formula & system & functional & remark & result \\
\hline
an isolated pair of neutral Cl and K atoms & lowest electronic state found, spin-unrestricted & scalar-relativistic r²SCAN & - & number of spin-up minus spin-down electrons with the atoms 0.45 Å apart 2; number of spin-up minus spin-down electrons with the atoms 0.5 Å apart 2; number of spin-up minus spin-down electrons with the atoms 0.6 Å apart 2; number of spin-up minus spin-down electrons with the atoms 0.7 Å apart 4; number of spin-up minus spin-down electrons with the atoms 0.8 Å apart 2; number of spin-up minus spin-down electrons with the atoms 0.9 Å apart 2 \\
isolated neutral Be–Sb diatomic system & lowest electronic state found, spin-unrestricted & scalar-relativistic r²SCAN & - & number of spin-up minus spin-down electrons with the atoms 0.125 Å apart 1; number of spin-up minus spin-down electrons with the atoms 0.15 Å apart 1; number of spin-up minus spin-down electrons with the atoms 0.2 Å apart 1; number of spin-up minus spin-down electrons with the atoms 0.25 Å apart 1; number of spin-up minus spin-down electrons with the atoms 0.3 Å apart 1; number of spin-up minus spin-down electrons with the atoms 0.35 Å apart 1 \\
isolated neutral Zr–In diatomic system & lowest electronic state found, spin-unrestricted & scalar-relativistic MP2 & unlike r2SCAN's & number of spin-up minus spin-down electrons with the atoms 1.2 Å apart 3; number of spin-up minus spin-down electrons with the atoms 1.3 Å apart 3; number of spin-up minus spin-down electrons with the atoms 1.4 Å apart 3; number of spin-up minus spin-down electrons with the atoms 1.5 Å apart 1; number of spin-up minus spin-down electrons with the atoms 1.6 Å apart 1; number of spin-up minus spin-down electrons with the atoms 2 Å apart 5 \\
isolated neutral Ar–Ru diatomic system & lowest electronic state found, spin-unrestricted & scalar-relativistic PBE0 & unlike r2SCAN's & number of spin-up minus spin-down electrons with the atoms 0.4 Å apart 0.00; number of spin-up minus spin-down electrons with the atoms 1 Å apart 0.00 \\
an isolated pair of neutral Br and Ag atoms & lowest electronic state found, spin-unrestricted & scalar-relativistic r²SCAN & - & number of spin-up minus spin-down electrons with the atoms 0.9 Å apart 0.00; number of spin-up minus spin-down electrons with the atoms 1 Å apart 0.00; number of spin-up minus spin-down electrons with the atoms 1.1 Å apart 0.00; number of spin-up minus spin-down electrons with the atoms 1.2 Å apart 0.00; number of spin-up minus spin-down electrons with the atoms 1.3 Å apart 0.00; number of spin-up minus spin-down electrons with the atoms 1.4 Å apart 0.00 \\
isolated neutral Rb–Ag diatomic system & lowest electronic state found, spin-unrestricted & scalar-relativistic r²SCAN & spin-contaminated, so the true ground state's may differ & number of spin-up minus spin-down electrons with the atoms 0.35 Å apart 0.00 \\
isolated neutral Ga–Lu diatomic system & lowest electronic state found, spin-unrestricted & scalar-relativistic CCSD(T) & unlike r2SCAN's & number of spin-up minus spin-down electrons with the atoms 1.5 Å apart 0.00 \\
isolated neutral Ca–Xe diatomic system & lowest electronic state found, spin-unrestricted & scalar-relativistic r²SCAN & - & number of spin-up minus spin-down electrons with the atoms 2.4 Å apart 0.00; number of spin-up minus spin-down electrons with the atoms 2.6 Å apart 0.00; number of spin-up minus spin-down electrons with the atoms 2.8 Å apart 0.00; number of spin-up minus spin-down electrons with the atoms 3 Å apart 0.00; number of spin-up minus spin-down electrons with the atoms 3.25 Å apart 0.00; number of spin-up minus spin-down electrons with the atoms 3.5 Å apart 0.00 \\
isolated neutral Cu–Ag diatomic system & lowest electronic state found, spin-unrestricted & scalar-relativistic ωB97M-V & unlike r2SCAN's & number of spin-up minus spin-down electrons with the atoms 0.3 Å apart 2; number of spin-up minus spin-down electrons with the atoms 1 Å apart 0.00 \\
an isolated pair of neutral Pd and I atoms & lowest electronic state found, spin-unrestricted & scalar-relativistic r²SCAN & - & number of spin-up minus spin-down electrons with the atoms 0.35 Å apart 1; number of spin-up minus spin-down electrons with the atoms 0.4 Å apart 3; number of spin-up minus spin-down electrons with the atoms 0.45 Å apart 1; number of spin-up minus spin-down electrons with the atoms 0.5 Å apart 1; number of spin-up minus spin-down electrons with the atoms 0.6 Å apart 1; number of spin-up minus spin-down electrons with the atoms 0.7 Å apart 1 \\
isolated neutral K–Sn diatomic system & lowest electronic state found, spin-unrestricted & scalar-relativistic PBE0 & unlike r2SCAN's & number of spin-up minus spin-down electrons with the atoms 0.9 Å apart 1 \\
isolated neutral Cr–Zr diatomic system & lowest electronic state found, spin-unrestricted & scalar-relativistic MP2 & less sure, as one determinant describes the pair poorly; unlike r2SCAN's & number of spin-up minus spin-down electrons with the atoms 1.6 Å apart 0.00 \\
an isolated pair of neutral Tc and Os atoms & lowest electronic state found, spin-unrestricted & scalar-relativistic Hartree-Fock & unlike r2SCAN's & number of spin-up minus spin-down electrons with the atoms 0.35 Å apart 3; number of spin-up minus spin-down electrons with the atoms 0.8 Å apart 5; number of spin-up minus spin-down electrons with the atoms 0.9 Å apart 5; number of spin-up minus spin-down electrons with the atoms 1 Å apart 5; number of spin-up minus spin-down electrons with the atoms 1.8 Å apart 1 \\
isolated neutral B–Mg diatomic system & lowest electronic state found, spin-unrestricted & scalar-relativistic r²SCAN & - & number of spin-up minus spin-down electrons with the atoms 0.3 Å apart 3; number of spin-up minus spin-down electrons with the atoms 0.35 Å apart 3; number of spin-up minus spin-down electrons with the atoms 0.4 Å apart 3; number of spin-up minus spin-down electrons with the atoms 0.45 Å apart 3; number of spin-up minus spin-down electrons with the atoms 0.5 Å apart 3; number of spin-up minus spin-down electrons with the atoms 0.6 Å apart 3 \\
isolated neutral Pd–In diatomic system & lowest electronic state found, spin-unrestricted & scalar-relativistic r²SCAN & - & number of spin-up minus spin-down electrons with the atoms 0.8 Å apart 1; number of spin-up minus spin-down electrons with the atoms 0.9 Å apart 3; number of spin-up minus spin-down electrons with the atoms 1 Å apart 3; number of spin-up minus spin-down electrons with the atoms 1.1 Å apart 3; number of spin-up minus spin-down electrons with the atoms 1.2 Å apart 3; number of spin-up minus spin-down electrons with the atoms 1.3 Å apart 1 \\
isolated neutral B–V diatomic system & lowest electronic state found, spin-unrestricted & scalar-relativistic CCSD(T) & unlike r2SCAN's & number of spin-up minus spin-down electrons with the atoms 1.3 Å apart 0.00; number of spin-up minus spin-down electrons with the atoms 1.4 Å apart 0.00 \\
isolated neutral Si–Mo diatomic system & lowest electronic state found, spin-unrestricted & scalar-relativistic r²SCAN & - & number of spin-up minus spin-down electrons with the atoms 0.5 Å apart 0.00; number of spin-up minus spin-down electrons with the atoms 0.6 Å apart 0.00; number of spin-up minus spin-down electrons with the atoms 0.7 Å apart 0.00; number of spin-up minus spin-down electrons with the atoms 0.8 Å apart 0.00; number of spin-up minus spin-down electrons with the atoms 0.9 Å apart 0.00; number of spin-up minus spin-down electrons with the atoms 1 Å apart 0.00 \\
isolated neutral P–Cd diatomic system & lowest electronic state found, spin-unrestricted & scalar-relativistic r²SCAN & - & number of spin-up minus spin-down electrons with the atoms 0.6 Å apart 1; number of spin-up minus spin-down electrons with the atoms 0.7 Å apart 1; number of spin-up minus spin-down electrons with the atoms 0.8 Å apart 1; number of spin-up minus spin-down electrons with the atoms 0.9 Å apart 1; number of spin-up minus spin-down electrons with the atoms 1 Å apart 1; number of spin-up minus spin-down electrons with the atoms 1.1 Å apart 1 \\
isolated neutral O–Ir diatomic system & lowest electronic state found, spin-unrestricted & scalar-relativistic LDA & unlike r2SCAN's & number of spin-up minus spin-down electrons with the atoms 0.6 Å apart 1 \\
isolated neutral P–Cl diatomic system & lowest electronic state found, spin-unrestricted & scalar-relativistic Hartree-Fock & unlike r2SCAN's & number of spin-up minus spin-down electrons with the atoms 0.15 Å apart 2; number of spin-up minus spin-down electrons with the atoms 0.4 Å apart 2; number of spin-up minus spin-down electrons with the atoms 0.45 Å apart 2; number of spin-up minus spin-down electrons with the atoms 0.5 Å apart 2; number of spin-up minus spin-down electrons with the atoms 0.6 Å apart 2; number of spin-up minus spin-down electrons with the atoms 0.7 Å apart 2 \\
isolated neutral Ag–Te diatomic system & lowest electronic state found, spin-unrestricted & scalar-relativistic r²SCAN & - & number of spin-up minus spin-down electrons with the atoms 2.4 Å apart 1 \\
isolated neutral Fe–Cd diatomic system & lowest electronic state found, spin-unrestricted & scalar-relativistic ωB97M-V & unlike r2SCAN's & number of spin-up minus spin-down electrons with the atoms 1.5 Å apart 2 \\
isolated neutral Co–Sb diatomic system & lowest electronic state found, spin-unrestricted & scalar-relativistic LDA & unlike r2SCAN's & number of spin-up minus spin-down electrons with the atoms 0.45 Å apart 0.00; number of spin-up minus spin-down electrons with the atoms 1.4 Å apart 0.00; number of spin-up minus spin-down electrons with the atoms 1.6 Å apart 0.00; number of spin-up minus spin-down electrons with the atoms 1.8 Å apart 0.00; number of spin-up minus spin-down electrons with the atoms 2.2 Å apart 2 \\
isolated neutral N–Te diatomic system & lowest electronic state found, spin-unrestricted & scalar-relativistic MP2 & unlike r2SCAN's & number of spin-up minus spin-down electrons with the atoms 1 Å apart 1 \\